DFT results

## a free-standing (010) film of 4 cation layers cut from polar orthorhombic (Pmn21) HfO2, indexed on a 3.4 × 5.1 × 3.8 Å cell, bare
r²SCAN+rVV10 results
remark: this method missed its lab check
change from the bulk in the spacing between cation layers 1 and 2 (counted from the surface, mean of both faces): 1.1 %
change from the bulk in the spacing between cation layers 2 and 3 (counted from the surface, mean of both faces): 0.6 %